Computed values

Within r2SCANh, anatase TiO2 (space group I41/amd) (remark: the highest polar mode's) is found to have a frequency of the q = 0 transverse optical mode of 431 cm^-1.

Within BLYP, rock-salt potassium fluoride is found to have a frequency of the q = 0 transverse optical mode of 162 cm^-1. In the lab, it shows a zone-centre TO phonon of 190 cm⁻¹ (cubic).